DFT results

Calculations on TlCaSbTe3 (C2/m) with r2SCAN, on the structure from rev-vdW-DF2, of the electrons alone yield a refractive index from the r2SCAN meta-GGA of 4.399 and a Δn (r2SCAN) of 0.990.

With r2SCAN, on the structure from HSE06, of the electrons alone, at long wavelengths, we obtain for TiO(SeO3) (P2_1/c) a refractive index from the r2SCAN meta-GGA of 2.046 and a Δn (r2SCAN) of 0.179.

With r2SCAN, on the structure from r2SCAN+rVV10, of the electrons alone, at long wavelengths, we obtain for cubic gallium monoarsenide a refractive index from the r2SCAN meta-GGA of 3.385 and a Δn (r2SCAN) of 0.000. When GaAs (F-43m) is measured, the refractive index is 3.37 (near infrared).

Calculations on KLi2BO3 (Amm2) with r2SCAN, on the structure from PBEsol, of the electrons alone, at long wavelengths yield a refractive index from the r2SCAN meta-GGA of 1.469 and a Δn (r2SCAN) of 0.023.

Calculations on BiTaOF6 (Pnma) with r2SCAN, on the structure from r2SCAN, of the electrons alone, at long wavelengths yield a refractive index from the r2SCAN meta-GGA of 1.757 and a Δn (r2SCAN) of 0.301.

Calculations on NaBiNb2O7 (P212121) with r2SCAN, on the structure from HSE06, of the electrons alone, at long wavelengths yield a refractive index from the r2SCAN meta-GGA of 2.057 and a Δn (r2SCAN) of 0.290.

Calculations on stibioclaudetite (SbAsO3) (P21/c) with r2SCAN, on the structure from HSE06+D3, of the electrons alone, at long wavelengths yield a refractive index from the r2SCAN meta-GGA of 2.073 and a Δn (r2SCAN) of 0.209.

With r2SCAN, on the structure from HSE06, of the electrons alone, at long wavelengths, we obtain for Li2CuAlSb2 (P-4m2) a refractive index from the r2SCAN meta-GGA of 3.858 and a Δn (r2SCAN) of 0.098.

With r2SCAN, on the structure from HSE06, of the electrons alone, at long wavelengths, we obtain for Hg2Si2O5 (C2) a refractive index from the r2SCAN meta-GGA of 1.721 and a Δn (r2SCAN) of 0.387.